Calculations on the (1 1 0) face of WVNbTa [F$\bar{4}$3m] (11.2 Å slab) with r²SCAN+SOC yield a computed E$_{g}$ of 0.0 eV.
With r2SCAN, we obtain for SnAg$_{2}$MgTe$_{4}$ [I$\bar{4}$2m] a computed largest eigenvalue gap in the neighborhood of the Fermi level of 0.399 eV and a computed gap between the highest occupied and lowest unoccupied levels of 0.399 eV.
Calculations on Cd substituting for In (Cd$_\text{In}$) (14-fold site) in In$_{4}$AgY$_{5}$ [P4/mmm] (1/16 substitution) with LDA yield a D(E) averaged from about 0.4 eV below to about 0.4 eV above E$_{F}$ of 0.750 states/eV per atom.
Calculations on GaAl$_{3}$Sb$_{2}$As$_{2}$ [Amm2] with mBJ yield a m$_{h}$* (harmonic average over directions) of 0.306 mₑ.
Calculations on a neutral vacancy on the Nb sublattice (V$_\text{Nb}$) in Nb$_{4}$BaLi$_{3}$O$_{12}$ [Im$\bar{3}$] (simulation box of 40 atoms) with r2SCAN yield a D(E) averaged from about 0.4 eV below to about 0.4 eV above E$_{F}$ of 0.730 states/eV per atom.
Calculations on a neutral Rb vacancy (next to 2 Br, 3 Cl and 1 H) in Rb4HCl2Br [P2/m] (32-atom cell) with WC (remark: doubtful: the moment doesn't fit the electron count, so bands are partly filled on this k-mesh) yield a net spin magnetization integrated over the cell of 0.737 μ_B and a maximum spin magnetic moment on a single atom of 0.377 μ_B.
Calculations on the (0 0 1) face of Pd$_{3}$K$_{2}$Te$_{4}$ [Fmmm] (13.5 Å slab) with r2SCAN yield a surface energy of 0.1 J m⁻².
With PBEsol, we obtain for the (1 0 0) face of LaBaNO [Pca2$_{1}$] (11.1 Å slab) an E$_{vac}$ − E$_{VBM}$ of 2.0 eV.
Calculations on Sr2LaFe3O9 [P-3m1] with PBEsol+DMFT yield a largest long-lived d-shell local moment in the paramagnetic state of 3.979 μ_B and a max. instantaneous d moment of 4.106 μ_B.
Calculations on ZnMg$_{2}$Ba$_{3}$ [P4/mmm] with HSE03 yield a D(E) averaged from about 0.4 eV below to about 0.4 eV above E$_{F}$ of 0.818 states/eV per atom.
Calculations on Pb$_{3}$S$_{2}$Br$_{2}$ [C2/m] with HSE06 yield a computed E$_{g}$ of 2.1 eV.
With r2SCAN, we obtain for Al$_{2}$In$_{6}$Ba [P4/mmm] a formation enthalpy of -0.1 eV per atom.
With BEEF-vdW, we obtain for a neutral Ag-on-La antisite (next to 4 Ag, 1 Al and 9 La) in La4AgAl [P4/mmm] (24-atom cell, from the pure elements) (remark: doubtful: it includes the strain energy of another functional's geometry) an E$_{f}$ of -0.1 eV.
With HSE06, we obtain for the (10$\bar{1}$0) face of AlY$_{6}$Te$_{2}$ [P$\bar{6}$2m] (21.3 Å slab) a D(E) averaged from about 0.2 eV below to about 0.2 eV above E$_{F}$ of 0.790 states/eV per atom.
Calculations on BAl$_{3}$N$_{2}$As$_{2}$ [Cm] with MACE-MPA-0 (machine-learned potential) yield a volume per atom of 14 Å³ per atom.
Calculations on Pd$_{5}$Ti$_{3}$ [Ibam] with PBEsol (remark: doubtful: it relaxed to a cell whose proportions differ from the given one's by over 8%) yield a D(E) averaged from about 0.4 eV below to about 0.4 eV above E$_{F}$ of 0.785 states/eV per atom.
With GFN1-xTB (tight binding), we obtain for neutral Sn on the Ge site (Sn$_\text{Ge}$) (site 1 of 5) in SnGe$_{5}$Si$_{8}$ [R3m] (simulation box of 42 atoms) a D(E) averaged from about 0.4 eV below to about 0.4 eV above E$_{F}$ of 0.105 states/eV per atom.
Calculations on Ag substituting for Au (Ag$_\text{Au}$) in Ga$_{2}$AuPt [P$\bar{3}$m1] (1/9 substitution) with SG4 yield a D(E) averaged from about 0.4 eV below to about 0.4 eV above E$_{F}$ of 0.367 states/eV per atom.
Calculations on neutral Na on the Ni site (Na$_\text{Ni}$) in SnNiNa$_{2}$O$_{4}$ [P2/m] (simulation box of 32 atoms) with r²SCANh yield a computed largest eigenvalue gap in the neighborhood of the Fermi level of 2.264 eV, a net spin magnetization integrated over the cell of 5 μ_B and a maximum spin magnetic moment on a single atom of 1.548 μ_B.
Calculations on the (110) surface of La3AuS6 [P-1] (7.1 Å film) with HISS+SOC yield a computed E$_{g}$ of 2.2 eV.
Calculations on vanadium substituting for Cr (12-fold site) in Cr$_{23}$C$_{6}$ [Fm$\bar{3}$m] (1/23 substitution) with LDA (remark: doubtful: it includes the strain energy of another functional's geometry) yield a ΔE$_{sub}$ of -0.2 eV.
Calculations on elpasolite AlLiK$_{2}$H$_{6}$ with TPSSh yield a volume per atom of 12 Å³ per atom.
Calculations on the (1 1 0) face of Al$_{3}$Cu$_{4}$W [P4/mmm] (3.9 Å slab) with r2SCAN yield a D(E) averaged from about 0.2 eV below to about 0.2 eV above E$_{F}$ of 0.363 states/eV per atom.
With PBEsol, we obtain for the (10$\bar{1}$0) face of Zn$_{2}$RuZr$_{3}$ [P$\bar{3}$m1] (15.9 Å slab) a workfunction of 3.7 eV.